an O vacancy in amorphous In-Ga oxide (In:Ga = 3:1), mean over 5 sites with 4 In around the O site | hybrid DFT (HSE06) (remark: a learned potential made the glass; not checked against measurements) | E_m,min for one vacancy hop, q = +2 0.60 eV
beta-N4Si3, sulfur on the nitrogen site (S(N)), at the N site with 3 Si neighbors (average distance 1.73 Å), spin moment 1 μB in the 0 charge state and 0 μB in the -1 charge state | DFT (r2SCAN) (remark: one charge is never the lowest (negative U); such energies were too low in their lab check) | vertical emission energy for recombination of a conduction band electron with the defect in charge state 0 0.57 eV | vertical defect-to-conduction-band transition energy, initial charge -1 3.12 eV | vertical emission energy for recombination of a valence band hole with the defect in charge state -1 1.87 eV | optical ionization energy (vertical) for hole detrapping from charge 0 4.41 eV
SiO2 on Si(001) under 1.5% biaxial tension, Si atom (bonded to 4 O at 1.62 to 1.64 Å; 5.4 Å from the defect's centre; 4.0 Å into the amorphous SiO2 from the interface) at interstitial H (charge +1; 4.7 Å into the amorphous SiO2 from the interface) in a stack | r²SCAN ΔSCF on HSE06 geometries (remark: atoms' shifts narrowly missed their lab check; one small model of the interface; the frozen core made Si's shifts 12% too large in test molecules) | change in the same atom's Si 2p binding energy on introducing the defect 0.52 eV
gaseous Sn(OtBu)2, name: bis(tert-butoxo)tin | ωB97X-D3(BJ) | zero-point energy E_ZP 6.862 eV
Co(EtCp) adsorbed on Si-terminated CoSi2(111) | r²SCAN+rVV10//rev-vdW-DF2 (remark: the same calculation in rev-vdW-DF2 missed its lab check) | formation energy referenced to solid Co and gas-phase CH4 and H2 5.79 eV
bixbyite O3Sc2, silicon interstitial defect (Si(i)) | DD-RSH-CAM (remark: a lower state may be missing; the host's gap may be too wide; this method missed its lab check) | (4+/2+) defect level above the top of the valence band 4.79 eV | (4+/2+) defect level below the bottom of the conduction band 2.48 eV | (2+/0) defect level above the top of the valence band 5.46 eV | (2+/0) defect level below the bottom of the conduction band 1.82 eV | (0/2−) defect level above the top of the valence band 6.00 eV | (0/2−) defect level below the bottom of the conduction band 1.28 eV
perovskite SrTiO3 with 1 Zn for Ti and 2 Nb for Ti in 8 formula units, lowest arrangement found, stress-free, space group P1, pseudocubic axes a ≤ b ≤ c, single domain at 0 K and fixed strain | DFT-PBEsol (remark: the same calculation in r2SCAN+rVV10 missed its lab check; a very soft mode makes the permittivity uncertain along one axis; functionals give different space groups; the cell is polar, so this may be a frozen ferroelectric's response; omits the quantum motion that keeps real SrTiO3 non-polar) | average static dielectric constant 260 | static dielectric tensor component ε_aa 377 | static permittivity ε_b 300 | static ε_r along c 102
cubic Mo (space group Im-3m), free-standing (110) slab, 2.9 nm thick,, 13 monolayers | PBEsol + non-self-consistent spin-orbit coupling on rescaled r²SCAN geometries | Fermi-level DOS per atom 0.662 states/(eV atom)